crystal & symmetry & system & method & remark & result & experiment \\
\hline
orthorhombic strontium yttrium oxide (SrY$_2$O$_4$) & #63 & Gd-for-Y substitution, in the growth that favours it most & r²SCAN with HSE06 band edges & - & formation energy with Fermi level in mid gap 0.04 eV & - \\
rhombohedral Nb$_3$Mn$_2$Co$_7$ & #166 & - & r²SCAN + SOC & - & orbital moments (spins along c, Mn) 0.013 μB; orbital moments (spins along a, Mn) 0.018 μB & - \\
tetragonal RbAu$_4$Ga$_4$ & #87 & - & DFT-r2SCAN & - & field gradient Vzz (Au) 34.1 ×10²¹ V/m²; field gradient's asymmetry (Au) 0.11 & - \\
Er$_5$Si$_3$ contact to ZnO (0001) & - & - & DFT-r2SCAN & - & interface energy -4.38 J/m² & - \\
non-crystalline Ge$_7$Te$_{40}$Se$_{53}$ & - & - & r²SCAN with HSE06's shift & - & calculated Tauc gap 0.920 eV & - \\
monoclinic Sr$_4$Ca$_5$Mg$_2$ & #10 & - & DFT-r2SCAN & - & states at Fermi level 0.70 per eV per atom; unenhanced Sommerfeld coefficient 18.0 mJ/(mol K²) & - \\
monoclinic NiPd$_8$Pt$_2$ & #12 & - & DFT-r2SCAN & - & field gradient Vzz (Ni) 2.23 ×10²¹ V/m²; field gradient's asymmetry (Ni) 0.12; quadrupole coupling size (Ni) 8.75 MHz; highest NQR line (Ni) 4.39 MHz; field gradient Vzz (Pt) -2.98 ×10²¹ V/m²; field gradient's asymmetry (Pt) 0.24 & - \\
2-MnP4 & P-1 & - & GW (G0W0 from r²SCAN) & - & calculated least direct gap 0.89 eV; quasiparticle weight at valence top 0.70; quasiparticle weight at conduction bottom 0.72 & MnP4 (monoclinic 8-layer (8L), C2/c): band gap 0.28 eV (single crystal, thermal gap, twice the resistivity activation energy, resistivity vs temperature) \\
tetragonal IrCuAg & #129 & - & DFT-r2SCAN & - & field gradient Vzz (Ir) -2.81 ×10²¹ V/m²; field gradient's asymmetry (Ir) 0.00; quadrupole coupling size (Ir) 55.5 MHz; highest NQR line (Ir) 27.8 MHz & - \\
V2NiIr9 & P4/mmm & - & r²SCAN + SOC & - & magnetic anisotropy constant 0.091 MJ/m³; magnetic anisotropy energy 0.093 meV per magnetic atom & - \\
Rb2KVI6 & No. 148 & - & r²SCAN + SOC & - & magnetic anisotropy constant -0.18 MJ/m³; magnetic anisotropy energy -0.47 meV per magnetic atom & - \\
rhombohedral Y$_2$Ru$_3$Ge & #166 & - & r²SCAN + SOC & - & orbital moments (spins along c, Y) -0.008 μB; orbital moments (spins along c, Ru) 0.062 μB; orbital moments (spins along a, Y) -0.009 μB; orbital moments (spins along a, Ru) 0.055 μB & - \\
rhombohedral BaPt$_2$Al & #166 & - & DFT-r2SCAN & - & field gradient Vzz (Pt) 16.4 ×10²¹ V/m²; field gradient's asymmetry (Pt) 0.00 & - \\
tetragonal ScCo$_2$Al & #123 & - & DFT-r2SCAN & The state that began with all its spins parallel has moments of quite other sizes, and lies 21 meV per spin above this order in r2SCAN, which is far less than in the model. So its spins don't follow the model, and none of these values can be relied on & mean spins with what they induce (Co) 0.50 μB & - \\
trigonal YAg$_2$ScO$_4$ & #164 & CB electrons & r²SCAN + SOC & - & Seebeck coefficient at 300 K (doping 1e+21 per cm³) -29 μV/K & - \\
CoRu4Ir4 & I4/mmm & - & r²SCAN + SOC & - & orbital moments (spins along c, Ir) 0.013 μB; orbital moments (spins along a, Co) 0.055 μB; orbital moments (spins along a, Ir) 0.015 μB & - \\
tetragonal strontium zirconate & - & Nb-for-Zr substitution, in the growth that favours it most & r²SCAN with HSE06 band edges & The perfect crystal gains by a distortion that a defect or a carrier set off in another calculation, so it is probably unstable at 0 K, and these numbers are for the undistorted form & formation energy with Fermi level at valence band top (charge +1) -4.03 eV; formation energy with Fermi level at valence band top (charge 0) 0.45 eV; formation energy with Fermi level at valence band top (charge -1) 5.22 eV; formation energy with Fermi level at valence band top (charge -2) 10.41 eV & - \\
tetragonal SrIrPdGaSn & #129 & - & DFT-r2SCAN & - & quadrupole coupling size (Ir) 161 MHz; highest NQR line (Ir) 80.7 MHz & - \\
orthorhombic NiPt$_2$ & #62 & - & DFT-r2SCAN & - & field gradient's asymmetry (Ni) 0.14 & - \\
tetragonal Ag$_2$SnF$_6$ & #136 & - & r²SCAN + SOC & The undoped crystal's own electrons and holes change the coefficient by 10 μV/K or more up to 10¹⁸ per cm³ at 900 K, and the second set's often at heavier doping and lower temperature too. Those values hang on the gap, and on giving electrons and holes the same relaxation time. r2SCAN usually makes a gap too narrow. HSE06 gives these bands a gap of 3.17 eV; The holes are so heavy that they may hop rather than move in bands, which the calculation assumes & undoped Seebeck coefficient (a, 900 K) -828 μV/K; undoped Seebeck coefficient (c, 900 K) -910 μV/K & - \\
rhombohedral Ba$_6$IrF & #148 & iridium-193 Mössbauer spectra & DFT-r2SCAN & - & quadrupole splitting (Ir) -0.04 mm/s; field gradient Vzz (Ir) -0.23 ×10²¹ V/m²; field gradient's asymmetry (Ir) 0.00 & - \\
1L MoS$_2$/a-Si$_{0.7}$Al$_{0.3}$O$_{0.74}$N$_{0.74}$ interface & - & - & r²SCAN with hybrid band edges & a learned potential made the glass; this method failed its lab check & hole barrier 1.15 eV & - \\
monoclinic Sr$_2$ErNpN$_4$ & #10 & - & r²SCAN shifted to the HSE06 gap & - & refractive index at long wavelengths 2.61; electronic permittivity 6.81; refractive index at 589 nm 2.75; birefringence at long wavelengths 0.332; birefringence at 589 nm 0.191; onset of direct absorption at 1 per μm 1.65 eV & - \\
orthorhombic BiInTe & #62 & - & r²SCAN + SOC & The undoped crystal's own electrons and holes change the coefficient by 10 μV/K or more up to 10¹⁹ per cm³ at 600 K and up to 10²⁰ at 900 K, and the second set's often at heavier doping and lower temperature too. Those values, of which some even have their sign reversed, hang on the gap, and on giving electrons and holes the same relaxation time. r2SCAN usually makes a gap too narrow. HSE06 gives these bands a gap of 0.37 eV & undoped Seebeck coefficient (b, 900 K) 4 μV/K & - \\
tetragonal Tl$_3$Mn$_2$Cl$_2$F$_5$ & #139 & - & r²SCAN + SOC & - & orbital moments (spins along c, Mn) 0.002 μB; orbital moments (spins along [110], Mn) 0.002 μB & - \\
tetragonal Fr$_2$CoCl$_5$ & #107 & - & r²SCAN+U+rVV10 & - & electron mass (in the ab plane) 2.5 m_e & - \\
Li3Cr3TiO8 & R-3m & - & DFT-r2SCAN & - & Curie Weiss temperature -221 K & - \\
tetragonal Mg$_2$ZnN$_2$ & #139 & Gd-for-Zn substitution & r²SCAN with HSE06 band edges & 4f levels left out & transition level above valence band (+1/0) 1.29 eV; transition level below conduction band (+1/0) 0.04 eV & - \\
tetragonal Ca$_2$FeIr$_4$Si$_3$ & #115 & - & r²SCAN + SOC & - & magnetic anisotropy constant 3.01 MJ/m³; magnetic anisotropy energy 3.2 meV per magnetic atom & - \\
GeO2 & Ama2 & at 300 K & DFT-r2SCAN & - & frequency below which heat is carried in 100 nm grains (90%) 199 cm-1 & - \\
epsilon1-copper germanide & #59 & neutral Ge vacancy, Ge-rich & DFT-r2SCAN & ends as Cu on Ge's site, 4.5 Å from a vacancy of Cu & formation energy 0.4 eV & - \\
Fd-3m MgAl2O4(100) on Fm-3m SrO(100) & - & - & r²SCAN+rVV10 with HSE06 band edges & - & valence offset (film less substrate) -1.14 eV; conduction offset (film less substrate) 1.35 eV & - \\